α-cristobalite SiO2(101) slab with 4.9 OCH3 per nm² on its surface, one impact of a neutral 25 eV Ar atom, along the surface normal, aiming point 0.1 Å from the uppermost Si atom, trajectory missing H 1.9 Å above the top by 1.24 Å and C 0.8 Å above the top by 1.33 Å, 0 K slab
functional: r2SCAN
remark: not checked against measurements; one trajectory, not a mean
lasting energy change (of the relaxed slab and whatever left it, at rest, over the untouched slab and the free projectile): 0.29 eV

reconstructed β-Si3N4(0001) without any termination, one impact of a neutral 25 eV Br atom, at normal incidence, lateral offsets 1.78 Å from N (0.8 Å down from the top) and 0.46 Å from Si (1.9 Å down from the top), surface at 0 K
functional: r2SCAN
remark: not checked against measurements; a longer run might end differently; one trajectory, not a mean
lasting energy change (of the relaxed slab holding the Br and whatever left it, at rest, over the untouched slab and the free projectile): -1.83 eV

m-HfO2(-111) fluorinated to 18.3 F atoms/nm², one impact of a neutral 50 eV Ne atom, incident at 0° to the surface normal, trajectory 1.14 Å from F (height 1.0 Å above the top) and 1.30 Å from Hf (depth 0.5 Å below the top), 0 K slab
functional: r2SCAN
remark: not checked against measurements; one trajectory, not a mean
lasting energy change (of the relaxed slab holding the Ne and whatever left it, at rest, over the untouched slab and the free projectile): 1.40 eV

(110) face of tungsten, initially clean, with 7.1 Cl per nm² added, one impact of a neutral 25 eV Ar atom, normal incidence, b(Cl) = 1.48 Å and b(W) = 0.57 Å, with Cl 1.9 Å above the top and W at it, Ts = 0 K
functional: PBEsol on r2SCAN geometries
remark: not checked against measurements; one trajectory, not a mean
lasting energy change (of the relaxed slab and whatever left it, at rest, over the untouched slab and the free projectile): 1.59 eV

(111) face of copper, initially clean, with 9.1 Cl per nm² added, one impact of a neutral 50 eV Ar atom, incident along the normal, aimed at a point 0.1 Å from the highest atom, which is Cl, on a line that passes 0.11 Å from Cl 1.6 Å above the top and 1.10 Å from Cu 0.4 Å below the top, slab at 0 K
functional: RPBE on r2SCAN geometries
remark: not checked against measurements; the adsorbed layer starts crowded, so much of this may come from its strain's release; collision chains can meet their periodic images in this cell; a longer run might end differently; one trajectory, not a mean
lasting energy change (of the relaxed slab and whatever left it, at rest, over the untouched slab and the free projectile): -2.18 eV

one-layer-thick 2D WSe2, one impact of a neutral 25 eV Ar atom, incident normally, aim point 0.1 Å from the uppermost atom, Se, path passing top-level Se at 0.10 Å and W 1.7 Å below the top at 1.81 Å, slab at 0 K
functional: RPBE on r2SCAN geometries
remark: not checked against measurements; one trajectory, not a mean
lasting energy change (of the relaxed slab and whatever left it, at rest, over the untouched slab and the free projectile): 4.52 eV

F/Si(100) at a coverage of 13.5 atoms/nm² (starting from the clean p(2×2) buckled-dimer surface), one impact of a neutral 25 eV Xe atom, vertical incidence, aimed 0.1 Å from the highest Si, line passing 1.30 Å from an F at z = +0.8 Å and 1.50 Å from an F at z = +0.6 Å (z up from the top), slab 0 K
functional: PBEsol on r2SCAN geometries
remark: not checked against measurements; the slab is thin for this impact; one trajectory, not a mean
lasting energy change (of the relaxed slab and whatever left it, at rest, over the untouched slab and the free projectile): 4.65 eV

Mo(110), with half a layer of O in threefold hollows (2×1), one impact of a neutral 50 eV Ar atom, incident at 75° from the normal, on a line that passes 1.77 Å from O 1.1 Å above the top and 0.94 Å from O 1.1 Å above the top, slab at 0 K
functional: r2SCAN
remark: not checked against measurements; one trajectory, not a mean
lasting energy change (of the relaxed slab and whatever left it, at rest, over the untouched slab and the free projectile): 0.43 eV